Compound & Symmetry & Case & Theory & Remark & Surface energy σ [J/m^2] \\
\hline
NbPS & Immm & (001) surface, 6.0 Å film & PBE & - & 1.3 \\
perovskite MgGeO3 & Pnma & (001) surface, 5.0 Å film & LDA & - & 1.6 \\
iron diantimonide & Pnnm & (010) facet, 6.5 Å film & PET-OMat-S (machine-learned potential) & - & 0.9 \\
Al5P3N2 & R3m & (11-20) facet, 7.2 Å film & PBE & - & 0.4 \\
ScInO3 & R3c & (11-20) facet, 8.0 Å film & vdW-DF-cx & doubtful: it includes the strain energy of another functional's geometry & 1.5 \\
zinc tungstate & P2/c & (001) facet, 10.0 Å film & PBE & - & 0.8 \\
Mg5Ge & R32 & (10-10) facet, 6.3 Å film & PBE & - & 0.6 \\
PdNiGe2 & P21/m & (010) facet, 5.3 Å film & PBE & - & 1.1 \\
Ti2Mo3 & C2/m & (100) facet, 19.0 Å film & PBE & doubtful: it includes the strain energy of another functional's geometry & 2.3 \\
InAl4P2As3 & R3m & (11-20) facet, 6.0 Å film & PET-MAD-S 1.6 (machine-learned potential) & - & 0.8 \\
fcc La & Fm-3m & (001) surface, 20.4 Å film & PBE & doubtful: it includes the strain energy of another functional's geometry & 0.8 \\
TaNb & Cmmm & (010) facet, 18.5 Å film & PBEsol & - & 2.4 \\
BPC2 & P2221 & (110) facet, 14.3 Å film & PBEsol & - & 2.1 \\
TiTaRu2 & P4/mmm & (110) facet, 6.6 Å film & LDA (VWN) & doubtful: it includes the strain energy of another functional's geometry & 2.7 \\
MgLiSn & F-43m & (110) facet, 6.7 Å film & AM05 & - & 0.6 \\
Pd2InSb & Pmma & (100) facet, 10.5 Å film & PET-OMat-S (machine-learned potential) & - & 0.5 \\
LiSc & P4/nmm & (100) facet, 4.8 Å film & BLYP & doubtful: it includes the strain energy of another functional's geometry & 0.7 \\
thorium dodecaboride & Fm-3m & (001) facet, 7.6 Å film & rVV10 & doubtful: it includes the strain energy of another functional's geometry & 3.7 \\
MgV2O6 & C2/m & (010) surface, 5.2 Å film & PBEsol & doubtful: it includes the strain energy of another functional's geometry & 0.4 \\
trigonal Te & P3121 & (10-11) surface, 5.3 Å film & PET-MAD-S 1.6 (machine-learned potential) & - & 0.5 \\
orthorhombic platinum silicide & - & (010) facet, 5.4 Å film & r²SCAN & doubtful: it includes the strain energy of another functional's geometry & 1.6 \\
NiCoSi4 & R-3m & (11-20) facet, 5.7 Å film & PBE & - & 1.6 \\
PdTe2 & P-3m1 & (10-10) surface, 10.6 Å film & WC & doubtful: it includes the strain energy of another functional's geometry & 0.6 \\
RhSn & P213 & (001) surface, 7.6 Å film & PW91 & doubtful: it includes the strain energy of another functional's geometry & 0.8 \\
tantalum pentoxide & Pmmn & (010) facet, 19.5 Å film & PBEsol & - & 0.7 \\
Cu2GaBSe4 & I-4 & (100) facet, 10.8 Å film & PBEsol & - & 0.9 \\
InAl2P3 & Cmc21 & (100) facet, 12.0 Å film & PBE & - & 0.8 \\
matlockite-type praseodymium oxychloride & - & (100) facet, 4.0 Å film & PET-OMat-S (machine-learned potential) & - & 0.4 \\
Bi2Sb2Te5Se & Cm & (010) facet, 4.3 Å film & r²SCAN & doubtful: it includes the strain energy of another functional's geometry & 0.2 \\
InAlNSb & P3m1 & (11-20) facet, 3.9 Å film & optB88-vdW & - & 0.3 \\
HfZrC2 & P4/mmm & (110) facet, 4.7 Å film & PW91 & doubtful: it includes the strain energy of another functional's geometry & 1.8 \\
B2PSb & P3m1 & (11-20) surface, 5.2 Å film & r²SCAN & doubtful: it includes the strain energy of another functional's geometry & 1.0 \\